First-principles data

When an O atom (neighbours Zn at 1.94 Å (which has 4 O), Zn at 1.95 Å (4 O), Zn at 2.06 Å (4 O), In at 2.07 Å (5 O)) in amorphous indium-zinc oxide (1:2 In:Zn) (quenched sample no. 6, free of defects) is calculated with LAK ΔSCF on r2SCAN geometries (remark: not checked against measurements; a learned potential made the glass), the core-electron binding energy shift ΔCEBE of O 1s from the O mean in the defect-free film is 0.16 eV. When a Sc<sub>Hf</sub>-Zr<sub>Hf</sub> pair in monoclinic hafnia (charge -1, atom: O with 1 Zr at 2.02 Å, 1 Sc at 2.07 Å and 1 Hf at 2.10 Å, 2.0 Å from the defect) is calculated with PBEsol ΔSCF on r2SCAN geometries (remark: such values missed their lab check), the oxygen 1s core-electron binding energy minus its value at the same site in the defect-free lattice is -0.53 eV and the O 1s BE shift referenced to the mean over O sites in the pristine host is -0.76 eV. When an O atom (neighbours In at 2.02 Å (which has 5 O), In at 2.08 Å (5 O), In at 2.12 Å (6 O)) in a-In–Ga–Zn–O with cation ratio In:Ga:Zn = 10:1:1 (quenched sample no. 7, free of defects) is calculated with LAK ΔSCF on r2SCAN geometries (remark: not checked against measurements; a learned potential made the glass), the core-electron binding energy shift ΔCEBE of O 1s from the O mean in the defect-free film is -0.61 eV. We ran HSE06 ΔSCF on an O atom (bonded to 2 Al at 1.82 to 1.91 Å, 1 In at 2.16 Å and 1 Zn at 2.18 Å; 2.5 Å from the defect's centre; 0.6 Å into the amorphous Al2O3 from the interface) at an O vacancy (charge +2; 0.4 Å into the amorphous Al2O3 from the interface) in a stack of amorphous Al2O3 on amorphous In3GaZn2O8 (remark: atoms' shifts narrowly missed their lab check; one small model of the interface; includes a wider rearrangement of the stack) and found that its O 1s chemical shift from the average binding energy in the bulk-like region of the amorphous Al<sub>2</sub>O<sub>3</sub> in the absence of the defect is 0.51 eV. We ran HSE06 ΔSCF on r2SCAN+rVV10 geometries on an O atom (in CH5O3Si; bonded to 2 O) of the adsorbed product of the step O-SiH2Me* + O3 → O-SiHMe(OOOH)* (earlier: SiH3Me binds at O-H and loses H as H2) on (101) face of alpha-cristobalite SiO<sub>2</sub> carrying 4.9 hydroxyls per square nanometre as single silanols (surface coverage 0.61 nm⁻²) (remark: not checked against measurements; the product may have lower forms; less sure, as electrons probably drifted into a level that the hole pulls down) and found that its core-level shift of O 1s with respect to the O bonded to 2 O in gaseous O<sub>3</sub> is -6.57 eV. We ran HSE06 ΔSCF on r2SCAN geometries on the O atom (of those within 4 Å) whose 1s level changes most at an O vacancy holding one H (charge -1; with two electrons trapped on metals) in amorphous indium-gallium oxide (2:1 In:Ga) (remark: not checked against measurements; a learned potential made the glass; without the cell's charged background, about 0.2 eV higher per unit of positive charge; most sites may ionize in a larger cell; some sites aren't minima in HSE06; some sites include a lasting rearrangement of the glass; most sites are probably less stable than at charge +1) and found that its O 1s ⟨ΔE<sub>b</sub>⟩ over 23 sites (zero at the mean O binding energy of the film without defects) is -0.18 eV, its lowest O 1s core-level shift among 23 sites, relative to the mean O 1s binding energy of the defect-free film is -1.28 eV, its E<sub>b</sub>(O 1s, highest of 23 sites) − E<sub>b</sub>(O 1s, defect-free film mean) is 0.53 eV, its O 1s core-level binding energy shift relative to the O average in the defect-free film, averaged over the 7 sites bonded to 2 In and 1 Ga is -0.26 eV, its O 1s core-level binding energy shift relative to the O average in the defect-free film, averaged over the 3 sites bonded to 2 In and 2 Ga is -0.01 eV and its O 1s core-level binding energy shift relative to the O average in the defect-free film, averaged over the 5 sites bonded to 3 In and 1 Ga is -0.07 eV. When an O atom (bonded to S) of intact adsorbed MeSO3H on Ru(0001), with a quarter layer of O in hcp hollows (2×2) (coverage 0.99 per nm²) is calculated with RPBE ΔSCF on r2SCAN+rVV10 geometries (remark: not checked against measurements; at best metastable, as a reacted form is lower), the core-level O 1s binding-energy shift (relative to O bonded to S in gaseous MeSO3H, 1.43 Å from its heavy neighbour, after adding the adsorbate-free surface's work function) is -1.34 eV. We ran r2SCAN ΔSCF on an O atom (neighbours Ga at 1.84 Å (which has 4 O), Ga at 2.06 Å (5 O), In at 2.38 Å (6 O), In at 2.45 Å (6 O); 2.3 Å from the defect) at an O vacancy with one H 5.5 Å away (charge +1; as H on metal; the missing O was bonded to 1 In and 2 Ga; the metals nearest to the vacant site are Ga at 1.8 Å, Ga at 2.1 Å, In at 2.3 Å, Ga at 2.8 Å and Ga at 3.3 Å) in a-In–Ga–Zn–O with cation ratio In:Ga:Zn = 2:3:1 (remark: not checked against measurements; a learned potential made the glass; without the cell's charged background, about 0.2 eV higher per unit of positive charge) and found that its core-electron binding energy shift ΔCEBE of O 1s from the O mean in the defect-free film is -0.03 eV. When a Mg<sub>Al</sub>-H<sub>i</sub> pair in rhombohedral LAO (charge -2, atom: O with 1 Al at 1.83 Å, 1 Mg at 2.06 Å and 4 La at 2.30 to 3.13 Å, 2.0 Å from the defect) is calculated with r2SCAN ΔSCF (remark: such values missed their lab check), the O 1s XPS chemical shift relative to the defect-free host is -1.03 eV, the initial-state contribution to the O 1s core-level shift relative to the perfect crystal is -0.89 eV and the final-state contribution to the O 1s core-level shift relative to the perfect crystal is -0.14 eV. We ran HSE06 ΔSCF on an O atom (bonded to 1 Zr at 2.07 Å and 2 Hf at 2.17 to 2.19 Å; 4.1 Å from the defect's centre; 4.3 Å into the amorphous Hf0.5Zr0.5O2 from the SiO2/Hf0.5Zr0.5O2 interface nearest the channel's upper face) at interstitial H (charge -1; 4.7 Å into the amorphous Hf0.5Zr0.5O2 from the SiO2/Hf0.5Zr0.5O2 interface nearest the channel's lower face) in a stack of Hf0.5Zr0.5O2/SiO2 on Si(001) (remark: atoms' shifts narrowly missed their lab check; one small model of the interface; includes this model's interface dipole) and found that its O 1s XPS chemical shift from the mean line inside the amorphous SiO<sub>2</sub> on the top face of the channel in the defect-free stack is -1.88 eV. We ran r2SCAN ΔSCF on r2SCAN+rVV10 geometries on an O atom (in CH4AlO; bonded to H and Al, and to La of the surface; accepting 2 H bonds from O) of the adsorbed product of the step O-AlMe2* + H2O → O-AlMe(OH)* + CH4 (earlier: AlMe3 monomer binds at O-H and loses Me as CH4) on hydroxyl-covered hexagonal La<sub>2</sub>O<sub>3</sub>(0001) bearing 10.0 OH groups per square nanometer (surface coverage 0.83 nm⁻²) (remark: not checked against measurements; one of several forms of this termination; the surface is metastable, as it has a lower form; the product may have lower forms; a little less sure, as it converged slowly) and found that its E<sub>B</sub>(O 1s) − E<sub>B</sub>(O 1s of O bonded to 2 H in gas-phase H<sub>2</sub>O) is -3.98 eV and its final-state component ΔE<sub>final</sub> of the O 1s shift from O bonded to 2 H in H<sub>2</sub>O gas is -2.67 eV. When an O atom (of a hydroxyl; neighbours Ga at 1.86 Å (which has 4 O), Zn at 1.97 Å (4 O); H at 1.018 Å; 1.02 Å from the defect) at interstitial H (charge +1; as a hydroxyl; nearest metals Ga at 2.2 Å, Zn at 2.3 Å, Zn at 2.3 Å, Zn at 2.7 Å and Zn at 2.8 Å) in a-In–Ga–Zn–O with cation ratio In:Ga:Zn = 1:3:6 is calculated with r2SCAN ΔSCF (remark: a learned potential made the glass; includes a lasting rearrangement of the glass; without the cell's charged background, about 0.2 eV higher per unit of positive charge), the core-electron binding energy shift ΔCEBE of O 1s from the O mean in the defect-free film is 1.15 eV. We ran HSE06 ΔSCF on an O atom (bonded to 1 Si at 1.64 Å and 1 As at 1.83 Å with an angle of 110°; bonded to the added As; 0.9 Å into the amorphous Si3N4 from the interface) at a Si dangling bond (backed by two N and one O) with As in place of the Si (charge -1; spin moment 1 μB; 0.1 Å into the amorphous Si3N4 from the interface) in a stack of SiO<sub>2</sub>/Si<sub>3</sub>N<sub>4</sub> (remark: atoms' shifts narrowly missed their lab check; one small model of the interface; the mean of any spin-split line; includes this model's interface dipole) and found that its O 1s chemical shift from the average binding energy in the bulk-like region of the amorphous SiO<sub>2</sub> in the absence of the defect is -2.17 eV. We ran HSE06 ΔSCF on r2SCAN+rVV10 geometries on an O atom (in CH4InO; bonded to H and In; accepting 2 H bonds from O) of the adsorbed product of the step O-InMe2* + H2O → O-InMe(OH)* + CH4 (earlier: InMe3 binds at O-H and loses Me as CH4) on rutile SnO<sub>2</sub>(110) hydroxylated to 4.7 terminal OH and 4.7 bridging OH per nm² (surface coverage 0.78 nm⁻²) (remark: not checked against measurements; the product may have lower forms) and found that its E<sub>B</sub>(O 1s) − E<sub>B</sub>(O 1s of O bonded to 2 H in gas-phase H<sub>2</sub>O) is -2.57 eV. When an O atom (neighbours Ga at 1.85 Å (which has 4 O), Zn at 2.04 Å (4 O), In at 2.11 Å (5 O), Zn at 2.26 Å (4 O); 3.52 Å from the defect) at an O vacancy (charge +2; the missing O was bonded to 1 In, 1 Ga and 1 Zn; nearest metals Ga at 1.8 Å, Zn at 2.1 Å, In at 2.4 Å, Zn at 3.3 Å and In at 3.4 Å) in a-In–Ga–Zn–O with cation ratio In:Ga:Zn = 5:1:3 is calculated with HSE06 ΔSCF on r2SCAN geometries (remark: not checked against measurements; a learned potential made the glass; without the cell's charged background, about 0.2 eV higher per unit of positive charge), the core-electron binding energy shift ΔCEBE of O 1s from the O mean in the defect-free film is 0.46 eV. We ran r2SCAN ΔSCF on r2SCAN+rVV10 geometries on an O atom (in C6H17HfN2O; bonded to H and Hf; accepting 2 H bonds from O) of the adsorbed product of the step O-Hf(NEtMe)3* + H2O → O-Hf(NEtMe)2(OH)* + HNEtMe (earlier: Hf(NEtMe)4 binds at O-H and loses NEtMe as HNEtMe) on amorphous Ta<sub>2</sub>O<sub>5</sub> with 4.7 OH groups/nm² (surface coverage 0.79 nm⁻²) (remark: not checked against measurements; one small patch, and a learned potential made the glass; the surface is metastable, as it has a lower form; the product may have lower forms) and found that its E<sub>B</sub>(O 1s) − E<sub>B</sub>(O 1s of O bonded to 2 H in gas-phase H<sub>2</sub>O) is -3.74 eV, its initial-state part of BE(O 1s) − BE(1s of O bonded to 2 H in H<sub>2</sub>O gas) is -0.65 eV and its final-state component ΔE<sub>final</sub> of the O 1s shift from O bonded to 2 H in H<sub>2</sub>O gas is -3.09 eV. When an O atom (neighbours Ga at 1.85 Å (which has 4 O), Zn at 1.86 Å (4 O), In at 2.06 Å (5 O); 2.32 Å from the defect) at an O vacancy (charge +2; the missing O was bonded to 1 In, 2 Ga and 1 Zn; nearest metals In at 2.3 Å, Zn at 2.4 Å, Ga at 2.6 Å, Ga at 2.7 Å and Ga at 3.1 Å) in a-In–Ga–Zn–O with cation ratio In:Ga:Zn = 3:2:1 is calculated with HSE06 ΔSCF on r2SCAN geometries (remark: not checked against measurements; a learned potential made the glass; without the cell's charged background, about 0.2 eV higher per unit of positive charge), the core-electron binding energy shift ΔCEBE of O 1s from the O mean in the defect-free film is 0.75 eV. When an O atom (bonded to 1 Si at 1.62 Å and 1 Hf at 1.95 Å with an angle of 144°; 4.9 Å from the defect's centre; 2.0 Å into the amorphous SiO2 from the SiO2/HfO2 interface nearest the channel's upper face) at an O vacancy (charge 0; 0.6 Å into the amorphous SiO2 from the SiO2/HfO2 interface nearest the channel's upper face) in a stack of HfO2/SiO2 on Si(110) is calculated with PBEsol ΔSCF on HSE06 geometries (remark: atoms' shifts narrowly missed their lab check; one small model of the interface), the O 1s XPS chemical shift from the mean line inside the amorphous SiO<sub>2</sub> on the top face of the channel in the defect-free stack is -1.06 eV, the ground-state part of the O 1s core-level binding-energy shift vs. the average line in defect-free a-SiO<sub>2</sub> on the channel's upper face is -0.43 eV and the screening contribution to the O 1s CLS vs. the mean line in defect-free amorphous SiO<sub>2</sub> on the upper face of the channel is -0.63 eV. When an O atom (neighbours Ga at 1.87 Å (which has 4 O), In at 2.19 Å (6 O), In at 2.33 Å (6 O), In at 2.46 Å (7 O)) in amorphous indium-gallium oxide (3:1 In:Ga) (quenched sample no. 7, free of defects) is calculated with r2SCAN ΔSCF (remark: not checked against measurements; a learned potential made the glass), the core-electron binding energy shift ΔCEBE of O 1s from the O mean in the defect-free film is 0.01 eV. We ran r2SCAN ΔSCF on HSE06 geometries on an O atom (bonded to 3 Al at 1.78 to 2.06 Å; 2.2 Å from the defect's centre; 5.4 Å into the amorphous Al2O3 from the other interface) at interstitial H (charge +1; 4.2 Å into the amorphous Al2O3 from the interface) in a stack of a-Al<sub>2</sub>O<sub>3</sub>/bixbyite In<sub>2</sub>O<sub>3</sub>(001) (remark: atoms' shifts narrowly missed their lab check; one small model of the interface; includes a wider rearrangement of the stack) and found that its O 1s core-level shift relative to the same atom in the defect-free structure is 0.78 eV. When a Zn<sub>Cu</sub>-Vac<sub>Cu</sub> pair in copper(I) oxide [Pn-3m, #224] (charge 0, atom: O with 3 Cu at 1.86 to 1.87 Å and 1 Zn at 2.02 Å, 1.6 Å from the defect) is calculated with r2SCAN ΔSCF (remark: such values missed their lab check), the O 1s XPS chemical shift relative to the defect-free host is -0.32 eV, the initial-state contribution to the O 1s core-level shift relative to the perfect crystal is -0.26 eV and the final-state contribution to the O 1s core-level shift relative to the perfect crystal is -0.06 eV. When an O atom (neighbours Zn at 1.91 Å (which has 4 O), Zn at 2.02 Å (4 O), Zn at 2.03 Å (4 O), In at 2.19 Å (5 O)) in a-In–Ga–Zn–O with cation ratio In:Ga:Zn = 1:1:2 (quenched sample no. 8, free of defects) is calculated with r2SCAN ΔSCF (remark: not checked against measurements; a learned potential made the glass), the core-electron binding energy shift ΔCEBE of O 1s from the O mean in the defect-free film is 0.49 eV. We ran PBEsol ΔSCF on HSE06 geometries on an O atom (bonded to 1 Al at 1.96 Å and 2 Zr at 1.99 to 2.13 Å; 2.3 Å from the defect's centre; 0.9 Å into the amorphous ZrO2 from the interface) at an O vacancy (charge 0; 1.1 Å into the amorphous Al2O3 from the interface) in a stack of bilayer of a-ZrO<sub>2</sub> on top of a-Al<sub>2</sub>O<sub>3</sub> (remark: atoms' shifts narrowly missed their lab check; one small model of the interface) and found that its O 1s chemical shift from the average binding energy in the bulk-like region of the amorphous ZrO<sub>2</sub> in the absence of the defect is -0.18 eV, its O 1s initial-state shift with respect to the average binding energy in the interior of the amorphous ZrO<sub>2</sub> without the defect is -0.29 eV and its final-state term in ΔE<sub>B</sub>(O 1s), taking the interior mean of the defect-free amorphous ZrO<sub>2</sub> as zero is 0.11 eV. We ran r2SCAN ΔSCF on the O atom (of those within 4 Å) whose 1s level changes most at interstitial H (charge -1) in amorphous In-Ga-Zn oxide (In:Ga:Zn = 1:1:4) (remark: not checked against measurements; a learned potential made the glass; without the cell's charged background, about 0.2 eV higher per unit of positive charge; some sites include a lasting rearrangement of the glass; most sites probably have a lower form) and found that its O 1s core-level binding energy shift relative to the O average in the defect-free film, averaged over the 5 sites bonded to 1 In and 3 Zn is -0.50 eV. When an O atom (in C3NiO3; bonded to C; O-C 1.16 Å; one of 2 alike) of the adsorbed product of the step Ni(CO)4 → Ni(CO)3* + CO* on bare Ir(111) (coverage 0.98 per nm²) is calculated with PBEsol ΔSCF on r2SCAN+rVV10 geometries (remark: not checked against measurements; the product may have lower forms), the O 1s BE shift (after adding the work function of the surface without adsorbates, reference: O attached to C in Ni(CO)<sub>4</sub> vapor) is -3.30 eV. We ran HSE06 ΔSCF on an O atom (bonded to 1 Ga at 1.97 Å and 2 Hf at 2.09 to 2.16 Å; 2.5 Å from the defect's centre; 0.6 Å into the amorphous HfO2 from the interface) at an O vacancy (charge 0; 0.5 Å into the amorphous In3GaZn2O8 from the interface) in a stack of bilayer of a-HfO<sub>2</sub> on top of a-In<sub>3</sub>GaZn<sub>2</sub>O<sub>8</sub> (remark: atoms' shifts narrowly missed their lab check; one small model of the interface) and found that its O 1s core-level shift relative to the same atom in the defect-free structure is -0.21 eV. We ran r2SCAN ΔSCF on Si on Hf's site next to a vacancy of O in HfSiO4 [I41/amd] (charge +2, atom: O with 2 Si at 1.66 to 1.76 Å and 1 Hf at 2.32 Å, 4.3 Å from the defect) (remark: such values missed their lab check) and found that its O 1s XPS chemical shift relative to the defect-free host is 1.60 eV, its initial-state contribution to the O 1s core-level shift relative to the perfect crystal is 1.41 eV and its final-state contribution to the O 1s core-level shift relative to the perfect crystal is 0.19 eV. When an O atom (neighbours Ga at 1.87 Å (which has 5 O), Ga at 2.10 Å (5 O), In at 2.14 Å (6 O), In at 2.26 Å (5 O); 2.49 Å from the defect) at an O vacancy with one H 2.3 Å away (charge -1; as H on metal; the missing O was bonded to 1 In and 3 Ga; the metals nearest to the vacant site are Ga at 1.6 Å, Ga at 1.7 Å, Ga at 2.3 Å, In at 2.7 Å and Ga at 3.3 Å) in amorphous In-Ga oxide (In:Ga = 1:2) is calculated with LAK ΔSCF on r2SCAN geometries (remark: not checked against measurements; a learned potential made the glass; metals trap two of the electrons, and in HSE06 such forms are almost never as stable as charge +1; without the cell's charged background, about 0.2 eV higher per unit of positive charge), the core-electron binding energy shift ΔCEBE of O 1s from the O mean in the defect-free film is -0.99 eV. When an O atom (neighbours Zn at 1.96 Å (which has 4 O), In at 2.28 Å (5 O), In at 2.30 Å (6 O), In at 2.31 Å (3 O); 3.04 Å from the defect) at an O vacancy with one H 3.0 Å away (charge -1; as H on metal; the missing O was bonded to 2 In and 1 Zn; the metals nearest to the vacant site are In at 1.4 Å, In at 2.4 Å, Zn at 2.6 Å, Ga at 3.1 Å and In at 3.7 Å) in low-density a-InGaZnO<sub>4</sub> model with ρ = 4.75 g·cm⁻³ is calculated with LAK ΔSCF on r2SCAN geometries (remark: not checked against measurements; a learned potential made the glass; metals trap two of the electrons, and in HSE06 such forms are almost never as stable as charge +1; without the cell's charged background, about 0.2 eV higher per unit of positive charge), the core-electron binding energy shift ΔCEBE of O 1s from the O mean in the defect-free film is -0.86 eV. When an O atom (neighbours Ga at 1.86 Å (which has 5 O), Ga at 1.89 Å (3 O), In at 2.11 Å (5 O); 2.44 Å from the defect) at an O vacancy (charge 0; the missing O was bonded to 3 Ga; nearest metals Ga at 1.4 Å, Ga at 1.6 Å, Ga at 2.8 Å, Ga at 3.2 Å and Ga at 3.4 Å) in amorphous indium-gallium oxide (1:5 In:Ga) is calculated with r2SCAN ΔSCF (remark: not checked against measurements; a learned potential made the glass), the core-electron binding energy shift ΔCEBE of O 1s from the O mean in the defect-free film is -0.16 eV. We ran r2SCAN ΔSCF on an O atom (neighbours Ga at 1.88 Å (which has 4 O), Ga at 1.88 Å (4 O), Zn at 2.04 Å (3 O); 3.13 Å from the defect) at an O vacancy with one H 2.4 Å away (charge -1; as H on metal; the missing O was bonded to 1 Ga and 3 Zn; the metals nearest to the vacant site are Zn at 1.6 Å, Ga at 1.8 Å, Zn at 2.0 Å, Zn at 2.5 Å and Zn at 3.5 Å) in amorphous gallium-zinc oxide (1:2 Ga:Zn) (remark: not checked against measurements; a learned potential made the glass; metals trap two of the electrons, and in HSE06 such forms are almost never as stable as charge +1; without the cell's charged background, about 0.2 eV higher per unit of positive charge) and found that its core-electron binding energy shift ΔCEBE of O 1s from the O mean in the defect-free film is -0.28 eV. When an O atom (bonded to 1 C at 1.45 Å and 1 Si at 1.68 Å with an angle of 118°; 2.3 Å from the defect's centre; 0.5 Å into the amorphous SiO2 from the interface) at an O vacancy (charge 0; 0.6 Å into the amorphous SiO2 from the interface) in a stack of SiO<sub>2</sub>/4H-SiC(11-20) is calculated with r2SCAN ΔSCF on HSE06 geometries (remark: atoms' shifts narrowly missed their lab check; one small model of the interface), the O 1s core-level shift relative to the same atom in the defect-free structure is -0.14 eV.